First-principles data

NpGdPO (Pmc2₁, orthorhombic)
functional: r²SCAN
field gradient Vzz (O): 1.58 ×10²¹ V/m²
field gradient's asymmetry (O): 0.46
quadrupole coupling size (O): 0.976 MHz
highest NQR line (O): 0.282 MHz

ZrAg₆F₁₂ (R3̄, rhombohedral)
functional: HSE06
sizes of the largest moments within atomic spheres (Ag): 0.22 μB